Ni2CuSn (space group Amm2) / PET-OMat-S (machine-learned potential) / ΔE_f -0.12 eV atom⁻¹
Al2PAs (space group P3m1), +1% uniaxial strain along [0001] / RPBE / calculated direct gap E_g,dir 2.015 eV
Mg4SSe2Te (space group Cm) / LDA (remark: doubtful) / directional harmonic mean hole mass ⟨1/m_h*⟩⁻¹ 0.665 m₀
TiWN2 (space group P4/mmm) / PBEsol / mean density of states in a window of roughly ±0.2 eV centred on E_F 0.502 states/eV per atom / average Fermi velocity 6.520 10⁵ m/s